Task: estimate the r2SCAN+rVV10 result for RbEuSb (#129).
Answer: mean atoms-in-molecules (AIM) basin volume for Rb 35.1 Å^3, mean atoms-in-molecules (AIM) basin volume for Eu 25.9 Å^3 and mean atoms-in-molecules (AIM) basin volume for Sb 66.5 Å^3

Task: estimate the r2SCAN result for Co<sub>4</sub>Ni<sub>3</sub> (#176).
Answer: mean atoms-in-molecules (AIM) basin volume for Co 10.5 Å^3 and mean atoms-in-molecules (AIM) basin volume for Ni 10.7 Å^3